DFT (r2SCAN) run on orthorhombic BaPd2Ga5 (#71) finished: ω_p = 4.90 eV, Fermi-surface rms average of v_F = 7.73 ×10⁵ m/s, product of resistivity and mean free path = 17.0 ×10⁻¹⁶ Ω m², plasma frequency along the direction where it is lowest = 4.07 eV, Drude plasma energy (maximum over directions) = 5.68 eV, resistivity–mean free path product along the best axis = 12.8 ×10⁻¹⁶ Ω m²
DFT (r2SCAN) run on monoclinic Y4Rh (#6) finished: ω_p = 1.25 eV, Fermi-surface rms average of v_F = 1.39 ×10⁵ m/s, product of resistivity and mean free path = 47.9 ×10⁻¹⁶ Ω m², plasma frequency along the direction where it is lowest = 1.13 eV, Drude plasma energy (maximum over directions) = 1.44 eV, resistivity–mean free path product along the best axis = 36.8 ×10⁻¹⁶ Ω m²
DFT (r2SCAN) run on V5Ru6Ge (P2/m) finished: ω_p = 1.70 eV, Fermi-surface rms average of v_F = 1.74 ×10⁵ m/s, product of resistivity and mean free path = 32.9 ×10⁻¹⁶ Ω m², plasma frequency along the direction where it is lowest = 1.32 eV, Drude plasma energy (maximum over directions) = 2.19 eV, resistivity–mean free path product along the best axis = 22.5 ×10⁻¹⁶ Ω m²
DFT (r2SCAN) run on TiCuGaAl (Pmmm) finished: ω_p = 4.67 eV, Fermi-surface rms average of v_F = 5.45 ×10⁵ m/s, product of resistivity and mean free path = 13.5 ×10⁻¹⁶ Ω m², plasma frequency along the direction where it is lowest = 4.35 eV, Drude plasma energy (maximum over directions) = 5.17 eV, resistivity–mean free path product along the best axis = 10.5 ×10⁻¹⁶ Ω m²
DFT (r2SCAN) run on tetragonal Hf2AlBi3 (#115) finished: ω_p = 3.68 eV, Fermi-surface rms average of v_F = 5.58 ×10⁵ m/s, product of resistivity and mean free path = 22.1 ×10⁻¹⁶ Ω m², plasma frequency along the direction where it is lowest = 2.11 eV, Drude plasma energy (maximum over directions) = 4.26 eV, resistivity–mean free path product along the best axis = 16.6 ×10⁻¹⁶ Ω m²
DFT (r2SCAN) run on orthorhombic La2ScRhPd2Sn3 (#38) finished: ω_p = 2.79 eV, Fermi-surface rms average of v_F = 3.98 ×10⁵ m/s, product of resistivity and mean free path = 26.3 ×10⁻¹⁶ Ω m², plasma frequency along the direction where it is lowest = 2.34 eV, Drude plasma energy (maximum over directions) = 3.31 eV, resistivity–mean free path product along the best axis = 18.3 ×10⁻¹⁶ Ω m²
DFT (r2SCAN) run on cubic Mg3ZrIr4 (#229) finished: ω_p = 5.96 eV, Fermi-surface rms average of v_F = 8.69 ×10⁵ m/s, product of resistivity and mean free path = 12.4 ×10⁻¹⁶ Ω m²
DFT (r2SCAN) run on cubic RuCuZnGa (#216) finished: ω_p = 6.21 eV, Fermi-surface rms average of v_F = 7.09 ×10⁵ m/s, product of resistivity and mean free path = 9.83 ×10⁻¹⁶ Ω m²
DFT (r2SCAN) run on orthorhombic LaPtCuIn5 (#44) finished: ω_p = 4.06 eV, Fermi-surface rms average of v_F = 6.63 ×10⁵ m/s, product of resistivity and mean free path = 21.0 ×10⁻¹⁶ Ω m², plasma frequency along the direction where it is lowest = 3.55 eV, Drude plasma energy (maximum over directions) = 4.73 eV, resistivity–mean free path product along the best axis = 16.2 ×10⁻¹⁶ Ω m²
r2SCAN+rVV10 run on tetragonal TiBi (#129) finished: ω_p = 4.31 eV, Fermi-surface rms average of v_F = 5.07 ×10⁵ m/s, product of resistivity and mean free path = 13.9 ×10⁻¹⁶ Ω m², plasma frequency along the direction where it is lowest = 1.82 eV, Drude plasma energy (maximum over directions) = 5.11 eV, resistivity–mean free path product along the best axis = 9.88 ×10⁻¹⁶ Ω m²
DFT (r2SCAN) run on Ca2Mg5As3N2 (I4/mmm) finished: ω_p = 2.18 eV, Fermi-surface rms average of v_F = 3.15 ×10⁵ m/s, product of resistivity and mean free path = 34.0 ×10⁻¹⁶ Ω m², plasma frequency along the direction where it is lowest = 1.56 eV, Drude plasma energy (maximum over directions) = 2.43 eV, resistivity–mean free path product along the best axis = 27.5 ×10⁻¹⁶ Ω m²
DFT (r2SCAN) run on monoclinic Ti3Ni2Pd2As4 (#6) finished: ω_p = 0.88 eV, Fermi-surface rms average of v_F = 1.64 ×10⁵ m/s, product of resistivity and mean free path = 111 ×10⁻¹⁶ Ω m², plasma frequency along the direction where it is lowest = 0.68 eV, Drude plasma energy (maximum over directions) = 1.02 eV, resistivity–mean free path product along the best axis = 81.0 ×10⁻¹⁶ Ω m²
DFT (r2SCAN) run on tetragonal BaMgRhIn2 (#123) finished: ω_p = 2.73 eV, Fermi-surface rms average of v_F = 3.96 ×10⁵ m/s, product of resistivity and mean free path = 29.7 ×10⁻¹⁶ Ω m², plasma frequency along the direction where it is lowest = 2.73 eV, Drude plasma energy (maximum over directions) = 2.74 eV, resistivity–mean free path product along the best axis = 29.7 ×10⁻¹⁶ Ω m²
DFT (r2SCAN) run on rhombohedral ZrCr3 (#166) finished: ω_p = 1.78 eV, Fermi-surface rms average of v_F = 1.90 ×10⁵ m/s, product of resistivity and mean free path = 32.2 ×10⁻¹⁶ Ω m², plasma frequency along the direction where it is lowest = 1.54 eV, Drude plasma energy (maximum over directions) = 2.19 eV, resistivity–mean free path product along the best axis = 22.5 ×10⁻¹⁶ Ω m²
DFT (r2SCAN) run on tetragonal Ca2Au3Ga4Al (#115) finished: ω_p = 5.77 eV, Fermi-surface rms average of v_F = 8.18 ×10⁵ m/s, product of resistivity and mean free path = 12.3 ×10⁻¹⁶ Ω m², plasma frequency along the direction where it is lowest = 5.00 eV, Drude plasma energy (maximum over directions) = 6.12 eV, resistivity–mean free path product along the best axis = 10.7 ×10⁻¹⁶ Ω m²
r2SCAN+rVV10 run on NiV2Se4S2 (C2/m) finished: ω_p = 2.10 eV, Fermi-surface rms average of v_F = 3.59 ×10⁵ m/s, product of resistivity and mean free path = 43.7 ×10⁻¹⁶ Ω m², plasma frequency along the direction where it is lowest = 0.62 eV, Drude plasma energy (maximum over directions) = 3.35 eV, resistivity–mean free path product along the best axis = 19.1 ×10⁻¹⁶ Ω m²
DFT (r2SCAN) run on TaCrIr2 (P4/mmm) finished: ω_p = 4.11 eV, Fermi-surface rms average of v_F = 5.47 ×10⁵ m/s, product of resistivity and mean free path = 17.5 ×10⁻¹⁶ Ω m², plasma frequency along the direction where it is lowest = 3.54 eV, Drude plasma energy (maximum over directions) = 5.05 eV, resistivity–mean free path product along the best axis = 12.2 ×10⁻¹⁶ Ω m²
DFT (r2SCAN) run on tetragonal Rh3Ir2Zn (#123) finished: ω_p = 6.59 eV, Fermi-surface rms average of v_F = 4.62 ×10⁵ m/s, product of resistivity and mean free path = 5.74 ×10⁻¹⁶ Ω m², plasma frequency along the direction where it is lowest = 5.23 eV, Drude plasma energy (maximum over directions) = 7.17 eV, resistivity–mean free path product along the best axis = 4.89 ×10⁻¹⁶ Ω m²
DFT (r2SCAN) run on Ru5ZnAl6 (Immm) finished: ω_p = 3.86 eV, Fermi-surface rms average of v_F = 5.96 ×10⁵ m/s, product of resistivity and mean free path = 20.9 ×10⁻¹⁶ Ω m², plasma frequency along the direction where it is lowest = 3.15 eV, Drude plasma energy (maximum over directions) = 4.80 eV, resistivity–mean free path product along the best axis = 15.1 ×10⁻¹⁶ Ω m²
DFT (r2SCAN) run on orthorhombic Ca2NiPtP2 (#26) finished: ω_p = 1.05 eV, Fermi-surface rms average of v_F = 2.77 ×10⁵ m/s, product of resistivity and mean free path = 130 ×10⁻¹⁶ Ω m², plasma frequency along the direction where it is lowest = 0.67 eV, Drude plasma energy (maximum over directions) = 1.31 eV, resistivity–mean free path product along the best axis = 93.2 ×10⁻¹⁶ Ω m²
DFT (r2SCAN) run on rhombohedral Sc2GeAs (#166) finished: ω_p = 4.37 eV, Fermi-surface rms average of v_F = 5.96 ×10⁵ m/s, product of resistivity and mean free path = 16.3 ×10⁻¹⁶ Ω m², plasma frequency along the direction where it is lowest = 2.68 eV, Drude plasma energy (maximum over directions) = 5.00 eV, resistivity–mean free path product along the best axis = 12.2 ×10⁻¹⁶ Ω m²
DFT (r2SCAN) run on rhombohedral Sc4MgPdZn2 (#166) finished: ω_p = 3.79 eV, Fermi-surface rms average of v_F = 4.05 ×10⁵ m/s, product of resistivity and mean free path = 15.3 ×10⁻¹⁶ Ω m², plasma frequency along the direction where it is lowest = 3.52 eV, Drude plasma energy (maximum over directions) = 3.92 eV, resistivity–mean free path product along the best axis = 14.6 ×10⁻¹⁶ Ω m²
DFT (r2SCAN) run on YCu4Si2 (Cmmm) finished: ω_p = 6.13 eV, Fermi-surface rms average of v_F = 8.75 ×10⁵ m/s, product of resistivity and mean free path = 11.8 ×10⁻¹⁶ Ω m², plasma frequency along the direction where it is lowest = 5.72 eV, Drude plasma energy (maximum over directions) = 6.72 eV, resistivity–mean free path product along the best axis = 10.3 ×10⁻¹⁶ Ω m²
DFT (r2SCAN) run on tetragonal Y5PdAl4 (#123) finished: ω_p = 3.17 eV, Fermi-surface rms average of v_F = 5.20 ×10⁵ m/s, product of resistivity and mean free path = 26.6 ×10⁻¹⁶ Ω m², plasma frequency along the direction where it is lowest = 2.22 eV, Drude plasma energy (maximum over directions) = 3.55 eV, resistivity–mean free path product along the best axis = 21.5 ×10⁻¹⁶ Ω m²
DFT (r2SCAN) run on orthorhombic Ba2Au5Al5 (#38) finished: ω_p = 3.01 eV, Fermi-surface rms average of v_F = 4.91 ×10⁵ m/s, product of resistivity and mean free path = 28.7 ×10⁻¹⁶ Ω m², plasma frequency along the direction where it is lowest = 2.78 eV, Drude plasma energy (maximum over directions) = 3.14 eV, resistivity–mean free path product along the best axis = 26.2 ×10⁻¹⁶ Ω m²
r2SCAN+rVV10 run on rhombohedral MnAuTe2 (#166) finished: ω_p = 2.90 eV, Fermi-surface rms average of v_F = 6.19 ×10⁵ m/s, product of resistivity and mean free path = 36.9 ×10⁻¹⁶ Ω m², plasma frequency along the direction where it is lowest = 0.38 eV, Drude plasma energy (maximum over directions) = 3.54 eV, resistivity–mean free path product along the best axis = 24.8 ×10⁻¹⁶ Ω m²
DFT (r2SCAN) run on orthorhombic Ta2NiAs (#38) finished: ω_p = 3.68 eV, Fermi-surface rms average of v_F = 4.27 ×10⁵ m/s, product of resistivity and mean free path = 16.2 ×10⁻¹⁶ Ω m², plasma frequency along the direction where it is lowest = 3.47 eV, Drude plasma energy (maximum over directions) = 3.80 eV, resistivity–mean free path product along the best axis = 15.6 ×10⁻¹⁶ Ω m²
DFT (r2SCAN) run on hexagonal NdAuPb (#194) finished: ω_p = 2.62 eV, Fermi-surface rms average of v_F = 4.29 ×10⁵ m/s, product of resistivity and mean free path = 35.8 ×10⁻¹⁶ Ω m², plasma frequency along the direction where it is lowest = 1.74 eV, Drude plasma energy (maximum over directions) = 2.96 eV, resistivity–mean free path product along the best axis = 30.3 ×10⁻¹⁶ Ω m²
DFT (r2SCAN) run on orthorhombic CaCuP2 (#42) finished: ω_p = 3.50 eV, Fermi-surface rms average of v_F = 4.51 ×10⁵ m/s, product of resistivity and mean free path = 19.6 ×10⁻¹⁶ Ω m², plasma frequency along the direction where it is lowest = 1.42 eV, Drude plasma energy (maximum over directions) = 4.45 eV, resistivity–mean free path product along the best axis = 13.6 ×10⁻¹⁶ Ω m²
DFT (r2SCAN) run on tetragonal Y2RuPtC (#123) finished: ω_p = 4.78 eV, Fermi-surface rms average of v_F = 6.10 ×10⁵ m/s, product of resistivity and mean free path = 13.9 ×10⁻¹⁶ Ω m², plasma frequency along the direction where it is lowest = 3.14 eV, Drude plasma energy (maximum over directions) = 7.00 eV, resistivity–mean free path product along the best axis = 6.83 ×10⁻¹⁶ Ω m²
DFT (r2SCAN) run on rhombohedral Li4MnU3Se8 (#166) finished: ω_p = 1.53 eV, Fermi-surface rms average of v_F = 3.34 ×10⁵ m/s, product of resistivity and mean free path = 70.9 ×10⁻¹⁶ Ω m², plasma frequency along the direction where it is lowest = 0.37 eV, Drude plasma energy (maximum over directions) = 1.86 eV, resistivity–mean free path product along the best axis = 48.3 ×10⁻¹⁶ Ω m²
DFT (r2SCAN) run on hexagonal RuNb4S8 (#194) finished: ω_p = 1.63 eV, Fermi-surface rms average of v_F = 2.65 ×10⁵ m/s, product of resistivity and mean free path = 50.7 ×10⁻¹⁶ Ω m², plasma frequency along the direction where it is lowest = 1.46 eV, Drude plasma energy (maximum over directions) = 1.92 eV, resistivity–mean free path product along the best axis = 40.2 ×10⁻¹⁶ Ω m²